{"formula": "Al(N(CH3)2)3 adsorbed on Al-terminated γ-TiAl(110)", "xc": "r2SCAN+rVV10//rev-vdW-DF2", "remark": "the same calculation in rev-vdW-DF2 missed its lab check; the slab's lower magnetic state isn't used", "ΔE_ads (negative for stable adsorption) [eV]": -2.90, "formation energy relative to Al(s), CH4(g), NH3(g) and H2(g) [eV]": 2.82}
{"formula": "iPr-dad adsorbed on Al/Co-terminated CoAl(110)", "case": "iPr-dad: 1,4-diisopropyl-1,4-diazabutadiene", "xc": "rev-vdW-DF2", "remark": "this method missed its lab check", "ΔE_ads (negative for stable adsorption) [eV]": -3.23, "E_f [CH4(g)/NH3(g)/H2(g) reference] [eV]": 5.06}
{"formula": "H2O/α-cristobalite SiO2(101) with 4.9 Cl nm⁻²", "case": "molecularly adsorbed at 0.61 per nm²", "xc": "r2SCAN+rVV10", "remark": "not checked against measurements", "binding energy to the surface (negative if bound) [eV]": -0.29}
{"formula": "Al(CH3)2F on the (321) surface of molybdenum", "xc": "RPBE//rev-vdW-DF2", "remark": "the same calculation in rev-vdW-DF2 missed its lab check", "ΔE_ads (negative for stable adsorption) [eV]": -1.30, "formation energy relative to Al(s), CH4(g), HF(g) and H2(g) [eV]": -1.26}
{"formula": "MeOH adsorbed on a free monolayer of MoS2", "case": "molecularly adsorbed at 0.72 per nm²", "xc": "rev-vdW-DF2//r2SCAN+rVV10", "remark": "not checked against measurements", "binding energy to the surface (negative if bound) [eV]": -0.22}
{"formula": "CH3CH(CH3)OH on CO/Rh(111) at a precoverage of 9.9 CO/nm²", "case": "in-plane cell area 1.01 nm²", "xc": "rev-vdW-DF2", "remark": "this method missed its lab check on clean surfaces", "ΔE_ads (negative for stable adsorption) [eV]": -0.73, "adsorption energy relative to that on the clean surface (positive = destabilized) [eV]": 0.10}
{"formula": "NO adsorbed on Ir(111) precovered with 9.7 O per nm²", "case": "1.03 nm² cell", "xc": "r2SCAN+rVV10//rev-vdW-DF2", "remark": "the same calculation in rev-vdW-DF2 missed its lab check on clean surfaces; the layer rearranges into a higher form than its reference, and a lower one may exist; the search may have missed a lower arrangement of the layer", "ΔE_ads (negative for stable adsorption) [eV]": -1.50, "adsorption energy relative to that on the clean surface (positive = destabilized) [eV]": 0.76}
{"formula": "H2O on the mono-H-terminated diamond(100)-(2×1) surface, one H per dimer atom", "case": "molecularly adsorbed at 0.99 per nm²", "xc": "ωB97M-V//r2SCAN+rVV10", "remark": "not checked against measurements", "binding energy to the surface (negative if bound) [eV]": -0.14}
{"formula": "N2 adspecies on the Al termination of RuAl(100)", "xc": "optB88-vdW//rev-vdW-DF2", "remark": "the same calculation in rev-vdW-DF2 missed its lab check", "ΔE_ads (negative for stable adsorption) [eV]": -0.72, "formation energy relative to NH3(g) and H2(g) [eV]": 0.83}
{"formula": "thiophene adsorbed on bare Cu(111)", "case": "molecularly adsorbed at 1.14 per nm²", "xc": "vdW-DF2", "remark": "the same calculation in r2SCAN+rVV10 missed its lab check", "binding energy to the surface (negative if bound) [eV]": -0.44}
{"formula": "HfCp(NMe2)3 adsorbed on Si(100)-(2×1), with one Cl on each dimer atom", "case": "molecularly adsorbed at 0.85 per nm²", "xc": "HSE06-D3//r2SCAN+rVV10", "remark": "not checked against measurements; the gap nearly closes, so it's sensitive to the cell and method", "binding energy to the surface (negative if bound) [eV]": -0.67}
{"formula": "N2H4 adsorbed on single-layer WSe2 without a substrate", "case": "molecularly adsorbed at 0.66 per nm²", "xc": "rev-vdW-DF2//r2SCAN+rVV10", "remark": "not checked against measurements", "binding energy to the surface (negative if bound) [eV]": -0.24}